Crystal; Symmetry; Case; Method; Result
ordered Ga0.5Al0.5N; #156; uniaxial strain ε = +1.2% along [1-100]; HSE06@PBE; computed minimum vertical band gap 3.807 eV
BaSrGa4Te8; C2; +1.5% uniaxial strain along [001]; HSE06@PBE; computed bandgap energy 0.71 eV
SrSc2TiO6; Imm2; on the lattice of BaSc2TiO6; DFT-PBEsol; "mean nearest-neighbor separation 1.974 angstrom; ⟨d⟩ from the Sr site to its 5 NNs 2.552 angstrom"
BiTiSr2O6; #123; in the Sr2TiTaO6 lattice; DFT-PBE; computed bandgap energy 0.00 eV